At the the study of doping limits (r2SCAN+rVV10, against HSE06's band edges) level, ThMg₂Te₄ [Pnma, no. 62] shows an n-type Fermi-level pinning position below the conduction band edge of -0.47 eV. At the the study of doping limits (r2SCAN+rVV10, against HSE06's band edges) level, o-SiP shows an n-type Fermi-level pinning position below the conduction band edge of -0.49 eV, a p-type doping limit above the VBM of -0.30 eV and a min(n-type doping limit below CBM, p-type doping limit above VBM) of -0.49 eV. According to the study of doping limits (r2SCAN, against HSE06's band edges), CdCu₂GeTeS₃ [Cm, no. 8] has an n-type Fermi-level pinning position below the conduction band edge of 0.45 eV and a p-type doping limit above the VBM of 0.14 eV. At the the study of doping limits (r2SCAN, against HSE06's band edges) level, Sc₂Zn₂O₅ [R3m, no. 160] shows an n-type Fermi-level pinning position below the conduction band edge of 2.00 eV and a p-type doping limit above the VBM of 1.71 eV. At the the study of doping limits (r2SCAN+rVV10, against HSE06's band edges) level, TeO2F2 [P21/c] shows an n-type Fermi-level pinning position below the conduction band edge of 0.11 eV. At the the study of doping limits (r2SCAN, against HSE06's band edges) level, chalcopyrite AlAgSe₂ shows an n-type Fermi-level pinning position below the conduction band edge of 0.80 eV, a p-type doping limit above the VBM of -0.15 eV and a min(n-type doping limit below CBM, p-type doping limit above VBM) of -0.15 eV. According to the study of doping limits (r2SCAN, against HSE06's band edges), SrCaTiO4 [Pbcm] has an n-type Fermi-level pinning position below the conduction band edge of -1.25 eV. According to the study of doping limits (r2SCAN+rVV10, against HSE06's band edges), ordered Sn₀.₁Ge₀.₉ [P2₁, no. 4] has an n-type Fermi-level pinning position below the conduction band edge of -0.53 eV and a p-type doping limit above the VBM of -1.49 eV.